Simulation summary

| Compound | Space group | Method | Result |
|---|---|---|---|
| Sn$_{2}$ZnGd | P4/nmm | DFT (r2SCAN) | tin 5s occupation number per atom 1.5; occupied Sn 5s band center relative to the Fermi level -7.29 eV; tin 5p occupation number per atom 2.9; occupied Sn 5p band center relative to the Fermi level -2.58 eV |
| VSrO$_{3}$ | P$\bar{1}$ | r2SCAN+U | vanadium 3d occupation number per atom 3.0; centre of gravity of the occupied V 3d states with respect to the top of the valence band -3.75 eV; oxygen 2p occupation number per atom 5.0; centre of gravity of the occupied O 2p states with respect to the top of the valence band -3.87 eV |
| methylammonium hexafluorosilicate (C$_{2}$H$_{12}$F$_{6}$N$_{2}$Si) | C2/c | r2SCAN+rVV10 | nitrogen 2p occupation number per atom 4.1; centre of gravity of the occupied N 2p states with respect to the top of the valence band -5.25 eV; hydrogen 1s occupation number per atom 0.6; centre of gravity of the occupied H 1s states with respect to the top of the valence band -4.44 eV; silicon 3p occupation number per atom 0.6; centre of gravity of the occupied Si 3p states with respect to the top of the valence band -3.86 eV |
| C19H8AuCl10Tl | P-1 | r2SCAN+rVV10 | carbon 2p occupation number per atom 3.0; hydrogen 1s occupation number per atom 0.7; centre of gravity of the occupied H 1s states with respect to the top of the valence band -5.39 eV; chlorine 3p occupation number per atom 5.0; centre of gravity of the occupied Cl 3p states with respect to the top of the valence band -3.68 eV |
| AlCuPdHf | F$\bar{4}$3m | DFT (r2SCAN) | aluminum 3p occupation number per atom 2.6; occupied Al 3p band center relative to the Fermi level -3.20 eV |
| YbSb2S4 | Pnma | DFT (r2SCAN) | ytterbium 5d occupation number per atom 1.8; ytterbium 4f occupation number per atom 13.5; occupied Yb 4f band center relative to the Fermi level -1.09 eV; antimony 5s occupation number per atom 1.8; occupied Sb 5s band center relative to the Fermi level -8.60 eV; antimony 5p occupation number per atom 2.4 |
| Zr$_{5}$SiSb$_{2}$ | I4/mcm | DFT (r2SCAN) | zirconium 4d occupation number per atom 3.2; occupied Zr 4d band center relative to the Fermi level -1.91 eV; silicon 3p occupation number per atom 2.9; occupied Si 3p band center relative to the Fermi level -3.32 eV; antimony 5s occupation number per atom 1.4; occupied Sb 5s band center relative to the Fermi level -10.31 eV |
| Ga$_{3}$IrSc$_{4}$ | Pmm2 | DFT (r2SCAN) | gallium 4p occupation number per atom 2.5; occupied Ga 4p band center relative to the Fermi level -2.48 eV |
| CoH$_{10}$As$_{4}$O$_{16}$ | P$\bar{1}$ | r2SCAN+U+rVV10 | cobalt 3d occupation number per atom 7.2; centre of gravity of the occupied Co 3d states with respect to the top of the valence band -2.11 eV; hydrogen 1s occupation number per atom 0.3; centre of gravity of the occupied H 1s states with respect to the top of the valence band -7.70 eV; arsenic 4s occupation number per atom 0.6; centre of gravity of the occupied As 4s states with respect to the top of the valence band -10.18 eV |
| Ga$_{2}$ZnNb | P4/mmm | DFT (r2SCAN) | niobium 4d occupation number per atom 4.8; occupied Nb 4d band center relative to the Fermi level -3.06 eV; zinc 3d occupation number per atom 9.9; occupied Zn 3d band center relative to the Fermi level -8.34 eV; gallium 4s occupation number per atom 1.1; occupied Ga 4s band center relative to the Fermi level -7.77 eV |
| Co$_{4}$ScLaB$_{4}$ | P4/mmm | DFT (r2SCAN) | lanthanum 5d occupation number per atom 2.1; occupied La 5d band center relative to the Fermi level -2.83 eV; lanthanum 4f occupation number per atom 0.2; occupied La 4f band center relative to the Fermi level -2.04 eV; scandium 3d occupation number per atom 1.8; occupied Sc 3d band center relative to the Fermi level -3.11 eV |
| Ba$_{3}$GeS$_{5}$ | Pnma | r2SCAN+rVV10 | barium 5p occupation number per atom 6.0; centre of gravity of the occupied Ba 5p states with respect to the top of the valence band -12.21 eV; germanium 4s occupation number per atom 1.1; centre of gravity of the occupied Ge 4s states with respect to the top of the valence band -10.64 eV; germanium 4p occupation number per atom 2.3; sulfur 3p occupation number per atom 5.1 |
| Bi$_{2}$Sc$_{2}$BaS | P4/mmm | r2SCAN+rVV10 | bismuth 6p occupation number per atom 4.1; occupied Bi 6p band center relative to the Fermi level -2.70 eV; sulfur 3p occupation number per atom 4.8; occupied S 3p band center relative to the Fermi level -5.36 eV |
| Al$_{3}$Au$_{2}$CuHf$_{3}$ | P$\bar{6}$2m | DFT (r2SCAN) | aluminum 3p occupation number per atom 2.6; occupied Al 3p band center relative to the Fermi level -3.68 eV |
| C26H20N2O4S4 | P-1 | r2SCAN+rVV10 | carbon 2p occupation number per atom 2.6; centre of gravity of the occupied C 2p states with respect to the top of the valence band -5.59 eV; hydrogen 1s occupation number per atom 0.7; centre of gravity of the occupied H 1s states with respect to the top of the valence band -5.77 eV; oxygen 2p occupation number per atom 4.6; centre of gravity of the occupied O 2p states with respect to the top of the valence band -4.30 eV |
| potassium yttrium polyphosphate (KYP$_{4}$O$_{12}$) | C2/c | DFT (r2SCAN) | oxygen 2p occupation number per atom 5.0; centre of gravity of the occupied O 2p states with respect to the top of the valence band -2.89 eV |